crystal	case	method	remark	result
reaction AlH2(dmap)* → AlH(dmap)* + H* on Al/Cu-terminated η2-CuAl(001) (axes b < c < a)	dmap: 1-dimethylamino-2-propoxide	harmonic transition-state theory on rev-vdW-DF2	this method missed its lab check on barriers	log10 of the forward rate constant in s⁻¹ (200 °C) 5.8; log10 of the forward rate constant in s⁻¹ (300 °C) 7.2; log10 of the forward rate constant in s⁻¹ (400 °C) 8.1; log10 of the backward rate constant in s⁻¹ (300 °C, per site at unit coverages) 8.7; log10 of the reaction probability per collision from the gas (300 °C) 0.0
dissociation of adsorbed SiHI into adsorbed SiH and I on the Co/Si-terminated CoSi2(110) surface	-	harmonic transition-state theory on r2SCAN+rVV10//rev-vdW-DF2	the same calculation in rev-vdW-DF2 missed its lab check on barriers	log10 of the forward rate constant in s⁻¹ (200 °C) 10.2; log10 of the forward rate constant in s⁻¹ (300 °C) 10.6; log10 of the forward rate constant in s⁻¹ (400 °C) 10.8; log10 of the backward rate constant in s⁻¹ (300 °C, per site at unit coverages) 2.3
reaction Cu(hfac)(cod)* → Cu(cod)* + hfac* on Al-terminated θ-CuAl2(001) precovered with 21.9 Cu per nm²	1.83 nm² cell, cod: 1,5-cyclooctadiene, hfac: hexafluoroacetylacetonate	harmonic transition-state theory on optB88-vdW//rev-vdW-DF2	the same calculation in rev-vdW-DF2 missed its lab check on clean surfaces' barriers; the surface itself rearranges; the layer rearranges into a lower form than its reference; an adsorbed state may be short-lived; it may split as it lands; the saddle has no imaginary mode on a rigid slab; counts from the reactant's rearranged layer; the layer is metastable; an earlier saddle may be higher; may be too fast, as any rise to the separated fragments isn't counted	log10 of the forward rate constant in s⁻¹ (200 °C) 10.3; log10 of the forward rate constant in s⁻¹ (300 °C) 10.6; log10 of the forward rate constant in s⁻¹ (400 °C) 10.8
decomposition of surface-bound CF3C(O)O to surface-bound CF3CO and oxygen adatom on Rh(100)	-	harmonic transition-state theory on optB88-vdW//rev-vdW-DF2	the same calculation in rev-vdW-DF2 missed its lab check on barriers	log10 of the forward rate constant in s⁻¹ (200 °C) 4.9; log10 of the forward rate constant in s⁻¹ (300 °C) 6.2; log10 of the forward rate constant in s⁻¹ (400 °C) 7.1; log10 of the backward rate constant in s⁻¹ (300 °C, per site at unit coverages) 4.1
the reaction CH3OH* → CH2OH* + H* on Mo(321) precovered with 9.0 CO per nm²	1.11 nm² cell	harmonic transition-state theory on RPBE//rev-vdW-DF2	the layer has a lower arrangement that the search missed; the search may have missed a lower arrangement of the layer	log10 of the forward rate constant in s⁻¹ (200 °C) -5.8; log10 of the forward rate constant in s⁻¹ (300 °C) -2.7; log10 of the forward rate constant in s⁻¹ (400 °C) -0.5
the reaction Ir(hfac)(CO)2* → Ir(hfac)(CO)* + CO* on Ir(111) precovered with 5.0 O per nm²	1.61 nm² cell, hfac: hexafluoroacetylacetonate	harmonic transition-state theory on optB88-vdW//rev-vdW-DF2	the same calculation in rev-vdW-DF2 missed its lab check on clean surfaces' barriers; may be too fast, as any rise to the separated fragments isn't counted	log10 of the forward rate constant in s⁻¹ (200 °C) 8.5; log10 of the forward rate constant in s⁻¹ (300 °C) 9.3; log10 of the forward rate constant in s⁻¹ (400 °C) 9.8; log10 of the reaction probability per collision from the gas (300 °C, if the layer doesn't block it) 0.0
elementary step CH2CN* + * → CHCN* + H* on NiAl(100) with Al termination	-	harmonic transition-state theory on RPBE//rev-vdW-DF2	-	log10 of the forward rate constant in s⁻¹ (200 °C) -1.4; log10 of the forward rate constant in s⁻¹ (300 °C) 1.3; log10 of the forward rate constant in s⁻¹ (400 °C) 3.2; log10 of the backward rate constant in s⁻¹ (300 °C, per site at unit coverages) 1.5
reaction SiH3N(CH3)2* → N(CH3)2* + SiH3* on Si-terminated Mo3Si(110) precovered with 3.0 CO per nm²	1.35 nm² of surface per periodic cell	harmonic transition-state theory on rev-vdW-DF2	this method missed its lab check on clean surfaces' barriers; may be too fast, as any rise to the separated fragments isn't counted	log10 of the forward rate constant in s⁻¹ (200 °C) -2.8; log10 of the forward rate constant in s⁻¹ (300 °C) 0.0; log10 of the forward rate constant in s⁻¹ (400 °C) 2.0; log10 of the reaction probability per collision from the gas (300 °C, if the layer doesn't block it) -0.1
bond cleavage in adsorbed SiCl3I yielding SiCl3* + I* on the Mo/Si termination of tetragonal MoSi2(110)	-	harmonic transition-state theory on r2SCAN+rVV10//rev-vdW-DF2	the same calculation in rev-vdW-DF2 missed its lab check on barriers	log10 of the forward rate constant in s⁻¹ (200 °C) 10.3; log10 of the forward rate constant in s⁻¹ (300 °C) 10.7; log10 of the forward rate constant in s⁻¹ (400 °C) 10.9; log10 of the backward rate constant in s⁻¹ (300 °C, per site at unit coverages) 6.4; log10 of the reaction probability per collision from the gas (300 °C) 0.0
reaction Ni(CH2CHCH2)(Cp)* → Ni(cyclo[CCHCHCHCH])(CH2CHCH2)* + H* on Ni/Si-terminated NiSi(111) precovered with 1.7 CH2CHCH2 per nm²	1.16 nm² of surface per periodic cell	harmonic transition-state theory on optB88-vdW//rev-vdW-DF2	the same calculation in rev-vdW-DF2 missed its lab check on clean surfaces' barriers; the barrier may be far too high, as the path may not begin at the reactant's lowest pose; may be too fast, as any rise to the separated fragments isn't counted	log10 of the forward rate constant in s⁻¹ (200 °C) 3.3; log10 of the forward rate constant in s⁻¹ (300 °C) 4.9; log10 of the forward rate constant in s⁻¹ (400 °C) 6.1; log10 of the reaction probability per collision from the gas (300 °C, if the layer doesn't block it) 0.0
reaction N2H4* → 2 NH2* on Ru(0001) precovered with 1.3 dmpd per nm²	1.59 nm² cell, dmpd: 2,4-dimethylpentadienyl	harmonic transition-state theory on r2SCAN+rVV10//rev-vdW-DF2	the same calculation in rev-vdW-DF2 missed its lab check on clean surfaces' barriers	log10 of the forward rate constant in s⁻¹ (200 °C) 10.1; log10 of the forward rate constant in s⁻¹ (300 °C) 10.7; log10 of the forward rate constant in s⁻¹ (400 °C) 11.1; log10 of the backward rate constant in s⁻¹ (300 °C, per site at unit coverages) -6.5
elementary step CH3CH2C* + * → CH3CHC* + H* on Mo5Si3(110) with Si termination	-	harmonic transition-state theory on r2SCAN+rVV10//rev-vdW-DF2	the same calculation in rev-vdW-DF2 missed its lab check on barriers	log10 of the forward rate constant in s⁻¹ (200 °C) 8.9; log10 of the forward rate constant in s⁻¹ (300 °C) 9.5; log10 of the forward rate constant in s⁻¹ (400 °C) 10.0; log10 of the backward rate constant in s⁻¹ (300 °C, per site at unit coverages) 8.6
CHC* → C2* + H* on Ru/Si-terminated RuSi(110) (CsCl-type) with 14.4 Si per nm² already adsorbed	0.97 nm² of surface per periodic cell	harmonic transition-state theory on r2SCAN+rVV10//rev-vdW-DF2	the same calculation in rev-vdW-DF2 missed its lab check on clean surfaces' barriers; an adsorbed state may be short-lived; the barrier may be too high, as the path starts above the reactants' lowest state; the surface itself rearranges	log10 of the forward rate constant in s⁻¹ (200 °C) -7.0; log10 of the forward rate constant in s⁻¹ (300 °C) -3.3; log10 of the forward rate constant in s⁻¹ (400 °C) -0.8
reaction Zr(CH3O)(MeCp)2(CH3)* → Zr(MeCp)2(CH3)* + CH3O* on Si-terminated ZrSi2(021) (axes c < a < b)	-	harmonic transition-state theory on rev-vdW-DF2	this method missed its lab check on barriers; an earlier saddle may be higher; only an estimate, as no saddle converged	log10 of the forward rate constant in s⁻¹ (200 °C) 2.9; log10 of the forward rate constant in s⁻¹ (300 °C) 4.4; log10 of the forward rate constant in s⁻¹ (400 °C) 5.5; log10 of the backward rate constant in s⁻¹ (300 °C, per site at unit coverages) -0.1; log10 of the reaction probability per collision from the gas (300 °C) -3.2
the reaction SiCl2(CH3)2* → SiCl2CH3* + CH3* on Cu(111)	-	harmonic transition-state theory on r2SCAN+rVV10//rev-vdW-DF2	the same calculation in rev-vdW-DF2 missed its lab check on barriers	log10 of the forward rate constant in s⁻¹ (200 °C) -13.1; log10 of the forward rate constant in s⁻¹ (300 °C) -8.5; log10 of the forward rate constant in s⁻¹ (400 °C) -5.3; log10 of the backward rate constant in s⁻¹ (300 °C, per site at unit coverages) -7.0; log10 of the reaction probability per collision from the gas (300 °C) -20.0
CHNH2(ads) → NH2(ads) + CH(ads) on mixed-terminated (Al/Ru) RuAl(110)	-	harmonic transition-state theory on RPBE//rev-vdW-DF2	-	log10 of the forward rate constant in s⁻¹ (200 °C) 9.4; log10 of the forward rate constant in s⁻¹ (300 °C) 10.1; log10 of the forward rate constant in s⁻¹ (400 °C) 10.7; log10 of the backward rate constant in s⁻¹ (300 °C, per site at unit coverages) 3.6